First-principles data

With HSE06, we obtain for AsCdGe2P3Zn in P1, #1 (at the lattice parameters of ZnCdSi2P3As) a calculated minimum direct energy gap of 1.849 eV.

Calculations on NiPdSiTi in F-43m, #216 with PBEsol yield an enthalpy of formation of -0.61 eV/atom.

Calculations on InGeS3 in C2/m with rVV10 yield a mean interatomic distance between germanium and its 4 nearest neighbouring atoms of 2.291 Å.

Calculations on Hf2Zr2CN in Cmmm with optB88-vdW yield an electronic density of states near the Fermi level (within about 0.2 eV) of 0.553 states/eV per atom.

With HSE06, we obtain for CdGa2Se2Te2 in C2, #5 a calculated energy band gap of 1.93 eV.

Calculations on Al2GaInSb4 in P-4m2, #115 (under 3 GPa pressure) with PET-OMAD-S+D3(BJ) (machine-learned potential) yield a lowest q = 0 optical phonon frequency ν_opt (minus sign if imaginary) of 31.14 1/cm, a Tr(κL)/3 at room temperature of 6.770 W/m·K, a κL (⊥ c, 300 K) of 7.790 W/m·K, a lattice thermal conductivity κL along c at room temperature of 4.729 W/m·K and a direction-averaged lattice contribution to the thermal conductivity at room temperature with every element isotopically pure of 6.817 W/m·K.

Calculations on F2LaTe2Y in P2/m, #10 with r²SCAN yield an atomic volume of 26.6 Å³ per atom.

Calculations on AlIrMgRu in F-43m, #216 with PET-OMat-S (machine-learned potential) yield a polycrystalline longitudinal sound velocity of 5.309 km/s, a polycrystalline shear wave velocity of 2.855 km/s and a θD^el of 391.2 K.

With PET-MAD-S 1.6 (machine-learned potential), we obtain for Au2Cd2MgY in P-3m1, #164 (under biaxial strain of +1.5% in the (0001) plane, other dimensions fixed) (remark: without LO-TO splitting) a highest phonon wavenumber at q = 0 (without LO–TO splitting) of 223 1/cm.

Calculations on ordered In0.5Al0.5P in P-4m2, #115 (under biaxial strain of +0.5% in the (110) plane) with LDA yield a strain energy of 0.327 meV per atom and an average of the two in-plane principal stresses (tension taken as positive) of 0.547 GPa.

With GW (G₀W₀@PBEsol), we obtain for Mg5SSeTe3 in R3m (-1.6% uniaxial strain along [0001]) a calculated minimum direct energy gap of 2.897 eV.

With EAM (force field), we obtain for Al6CuTi in P4/mmm, #123 a Hill shear modulus of 31.54 GPa, a modulus of elasticity (Hill average) of 83.46 GPa, an elastic modulus C11 of 110.8 GPa, an elastic modulus C12 of 64.12 GPa, an elastic modulus C13 of 63.49 GPa and an elastic modulus C33 of 104.1 GPa.